crystal & symmetry & case & theory & remark & result \\
\hline
amorphous multicomponent oxide with In, Ga and Zn cations in a mole ratio of 2:1:1 & - & Ga atom (with a share of the trapped electrons; neighbours O at 1.91, 1.94 and 2.02 Å; nearest metal Zn at 2.48 Å; 1.62 Å from the defect) at an O vacancy (charge 0; the missing O was bonded to 1 Ga and 2 Zn; nearest metals Ga at 1.6 Å, Zn at 1.6 Å, Zn at 2.8 Å, Zn at 3.0 Å and Zn at 3.3 Å) & HSE06 ΔSCF on r2SCAN geometries & not checked against measurements; a learned potential made the glass & core-level Ga 2p binding-energy shift (relative to its element's mean in the defect-free film) -0.35 eV \\
gas-phase reaction TeH(OMe) → TeH2 + HCHO & - & - & PBE0-D3(BJ) & not checked against measurements & reaction enthalpy at 298 K 30.3 kJ/mol; reaction entropy at 298 K and 1 bar 137 J/(mol K) \\
monoclinic HfO$_2$ & P2$_1$/c & interstitial Co & DFT (r2SCAN) & a lower state may be missing & unpaired electrons (charge +4) 3; unpaired electrons (charge +3) 2; unpaired electrons (charge +2) 1; unpaired electrons (charge 0) 1; unpaired electrons (charge -1) 0.0; local moment on the Co atom (charge +4, in its PAW sphere) 2.08 μB \\
the aqueous cleavage of the Si-N bond of SiF3-NHSiH3 (a cluster model of silicon nitride) by water (helped by H2PO4⁻) & - & 3 further explicit waters, etchant at 1 mol/L, associative path & LC-ωPBE-D3(BJ)/SMD//B3LYP-D4 & this method missed its lab check; ωB97M-V's Si-N barriers are far below those from measured etch rates & Gibbs energy barrier at 25 °C (largest rise from the reactants or any minimum reached first) 51.1 kJ/mol; log10 of the Eyring rate per bond in s⁻¹ (25 °C, 1 mol/L of etchant) 3.8 \\
4H-SiC & - & substitutional Pd impurity at the Si site, h configuration on the Si sublattice, M(q = +1) = 1 μ_B, M(q = 0) = 2 μ_B & HISS & such barriers missed their lab check, and real ones can be far lower & Marcus capture barrier (hole capture at charge 0) 0.47 eV \\
baddeleyite (ZrO$_2$) & - & O vacancy, charge +1, spin 1/2, on the O site with 3 Zr at a mean 2.09 Å, about C1 symmetry, nucleus: O with 4 Zr at 2.10 to 2.28 Å, 4.98 Å from the atom with the most spin & hybrid DFT (HSE06) & the sign means little, as η is near 1 & quadrupole coupling eQVzz/h of ¹⁷O -0.68 MHz; field-gradient asymmetry η 0.93 \\
amorphous InGaZnO$_4$ with a low mass density of 5.24 g cm⁻³ & - & O atom (bonded to 1 In and 2 Ga; 3.45 Å from the defect) at an O vacancy (charge 0; the missing O was bonded to 1 In and 2 Zn; nearest metals Zn at 1.6 Å, In at 1.8 Å, Zn at 2.1 Å, Zn at 3.8 Å and In at 4.0 Å) & DFT (r2SCAN) & such values missed their lab check; a learned potential made the glass & quadrupole coupling C_Q of ¹⁷O -5.27 MHz; field-gradient asymmetry η 0.39 \\
Si(100)-(2×1), with one H on each dimer atom & - & loss peak (mostly the Si-H stretch of SiH bonded to three Si) in the infrared difference spectrum (after less before, reacting groups only, field normal to the surface, 20 cm-1 line width) of the step Si-H* + HfBr4 → Si-HfBr3* + HBr, 1.2 nm² cell & r2SCAN+rVV10 & not checked against measurements; this method's intensities are noisy on Si and Ge, and weak ones by twofold or more; the product may have lower forms & infrared intensity lost (per cell, as that of one line of the same height) 36 km/mol \\
cubic BAs & F$\bar{4}$3m & interstitial Cr, neutral charge state & PBEsol (partly with r2SCAN force constants) + T-matrix and Boltzmann transport & the same calculation in r2SCAN missed its lab check; from a small supercell, whose images affect the defect strongly & lattice thermal conductivity at 300 K (1e17 defects/cm³) 1210 W/(m K); lattice thermal conductivity at 300 K (1e18 defects/cm³) 941 W/(m K); lattice thermal conductivity at 300 K (1e19 defects/cm³) 370 W/(m K); lattice thermal conductivity at 300 K (1e20 defects/cm³) 118 W/(m K); lattice thermal conductivity at 300 K (1e21 defects/cm³) 49.7 W/(m K) \\
wurtzite Ga$_{0.75}$Sc$_{0.25}$N alloyed with In at 8.33% of the cation sites & - & zero stress, single Ga$_{32}$Sc$_{12}$In$_4$N$_{48}$ SQS, homogeneous polarization switching via the nonpolar h-BN-like phase & DFT-LDA & the same calculation in r2SCAN+rVV10 missed its lab check; real films switch at far lower fields & intrinsic coercive field from the path's steepest slope (forward) 23.3 MV/cm; intrinsic coercive field from the path's steepest slope (backward) 23.3 MV/cm \\
CuAl$_2$ & I4/mcm & unsupported (100) film with a thickness of 0.5 nm, made, 5-layer slab, Al-terminated on both sides, outermost Al–Al interlayer spacing 1.09 Å before relaxation, transport along [001] at 300 K, projected onto atomic spheres & DFT (r2SCAN) & - & share of the ballistic conductance (layer 1 from the top, Al) 17.5 %; share of the ballistic conductance (layer 2 from the top, Al) 15.5 %; share of the ballistic conductance (layer 3 from the top, Cu) 34.0 % \\
Cu at the coincidence-site interface joining Mo(110) to TiN(001) & - & area per solute 0.84 nm², supercell with 12:10 surface cells, rotation angle 26.2°, in-plane strains in TiN of -1.9% and -4.1% & DFT (PBEsol) & the same calculation in r2SCAN missed its lab check; an idealized interface, with no sites tried inside the TiN; the fracture surfaces are metastable & Rice-Wang change in the work of separation per solute atom (negative if embrittling) (solute on the Mo fracture surface) -0.87 eV \\
amorphous-phase GeO$_2$ & - & reaction Ge-O + H2 → Ge-H + H-O of one molecule with one Ge-O bond, one scissile bond of 1.77 Å selected for a low-lying transition state, with 4 O around the target Ge and 2 Ge around the leaving O, whose other bond is at 116° to it & r2SCAN+rVV10 & a learned potential made the glass; reducing the cations instead may be far more favourable & zero-point correction to the transition-state energy (relative to the free gas and the empty glass) 0.09 eV; zero-point correction to the reaction energy (from the free gas and the empty glass) 0.23 eV \\
thermal ALD of Mo on Mo(110) from Mo((CH3)3CN)2Cl2, then O2, then NH3 & - & doses: 10 Pa for 2 s then 100 Pa for 10 s then 100 Pa for 10 s, with 5 s purges & a mean-field microkinetic model on r2SCAN+rVV10//rev-vdW-DF2 (worse than guessing on published processes) & this model missed its lab check; the model has no sink for the precursor's carbon, so any that stays limits growth; saturation is unsure, as dense layers rebuild the surface; no growth of Mo, with solid MoO2 favoured; that may be false, as this functional puts deposition too far uphill & net Mo growth per cycle (100 °C) 0.00 atoms/nm²; net Mo growth per cycle (200 °C) 0.00 atoms/nm²; net Mo growth per cycle (300 °C) 0.00 atoms/nm²; net Mo growth per cycle (400 °C) 0.00 atoms/nm² \\
RuCl(CO)(ads) → Ru(CO)(ads) + Cl(ads) on Al-terminated RuAl(100) & - & - & optB88-vdW//rev-vdW-DF2 & this method puts whole depositions too far uphill & reaction energy (each species adsorbed separately) -0.19 eV \\
borophosphosilicate glass with three B and two P to 14 Si (modelled as Si28B6P4O75) & - & reaction Si-O + H2 → Si-H + H-O of one molecule with one Si-O bond, at one 1.62 Å bond picked for a low product, with the attacked Si bonded to 4 O, and the leaving O to 1 B and 1 Si at an angle of 121° to the bond & transition-state theory on r2SCAN+rVV10 & not checked against measurements; the glass is a bond-switching model; other bonds change too; includes a lasting rearrangement of the glass; no tunnelling or back reaction & log10 of the rate per bond in s⁻¹ (in equilibrium with the gas at 1 bar, 400 °C) -10.9; log10 of the rate per bond in s⁻¹ (in equilibrium with the gas at 1 bar, 900 °C) -3.4 \\
perovskite CaTiO3 & - & (001) film at -2% biaxial strain, space group Pm, pseudocubic axes a ≤ b & PBEsol on r2SCAN+rVV10 geometries & this method missed its lab check & optical permittivity along a 6.20; optical permittivity along b 6.19; optical permittivity along c 5.86 \\
protonolysis reaction WF$_6$(g) + N$_2$H$_4$(g) → W(NH$_2$NH)F$_5$(g) + HF(g) & - & - & r2SCAN-D4//ωB97X-D3(BJ) & the same calculation in ωB97M-V missed its lab check on transition metals' reaction enthalpies & reaction enthalpy at 298 K 15.5 kJ/mol \\
Si–O bond cleavage in Si(OH)$_3$-OSiH$_3$ (a cluster model of SiO$_2$) by H$_2$O$_2$ in aqueous solution with the reagent's O–O bond left intact & - & 1 M etchant, 3 more waters treated explicitly, associative channel & ωB97M-V/SMD//B3LYP-D4 & this method missed its lab check & gas-phase electronic part of the Gibbs energy barrier at 25 °C -27.7 kJ/mol; continuum solvation part of the Gibbs energy barrier at 25 °C 58.8 kJ/mol; zero-point part of the Gibbs energy barrier at 25 °C 4.6 kJ/mol; thermal enthalpy part of the Gibbs energy barrier at 25 °C -0.8 kJ/mol; entropic (-TΔS) part of the Gibbs energy barrier at 25 °C 55.0 kJ/mol \\
wurtzite AlN with Si replacing Al at the 180° domain wall on (21$\bar{3}$0) & - & IDB*, kink density 1 per 2.5 cells, wall displacement via kink migration, charge +1, wall coverage one defect per 123 Å² & HSE06 on r2SCAN+rVV10 geometries & not checked against measurements & barrier for the same area of wall without the defect 1.497 eV \\
Cu & Fm$\bar{3}$m & unsupported (111) film with a thickness of 4.95 nm, made, 24 ML, T = 300 K, I ∥ [1$\bar{2}$1] & DFT (r2SCAN) & not checked against measurements & ballistic conductance per width (Fermi level shifted by -0.2 eV) 68.1 G₀/nm; ballistic conductance per width (Fermi level shifted by -0.1 eV) 68.2 G₀/nm; ballistic conductance per width (Fermi level shifted by +0.1 eV) 69.1 G₀/nm; ballistic conductance per width (Fermi level shifted by +0.2 eV) 69.0 G₀/nm \\
Li2AgSn & F-43m & r2SCAN structure & HSE06 + Boltzmann transport with a constant mean free path & the same calculation in r2SCAN missed its lab check & ordinary weak-field Hall coefficient at 295 K (negative if electron-like) 2.41 ×10⁻¹⁰ m³/C \\
reaction Ni(EtCp)* → Ni(cyclo[C(CHCH3)CHCHCHCH])* + H* on Al/Ni-terminated NiAl(110) & - & - & r2SCAN+rVV10//rev-vdW-DF2 & this method puts whole depositions too far uphill & reaction energy (each species adsorbed separately) 0.63 eV \\
La,Ta co-doped antipolar orthorhombic Pbca HfO$_2$ with 3.12% La and 3.12% Ta on the cation sites & - & no applied stress, one SQS realization with cell contents Hf$_{30}$LaTaO$_{64}$ & DFT (r2SCAN) & not checked against measurements & energy relative to the polar Pca21 phase -15.9 meV per formula unit \\